Simulation summary

Within r2SCAN0, thortveitite-type Mn₂P₂O₇ (remark: in its own antiferromagnetic order) is found to have a magnetic moment of 0.0 Bohr magnetons per atom.
FeB-type TiB was studied in PBEsol, where its magnetic moment equals 0.0 Bohr magnetons per atom.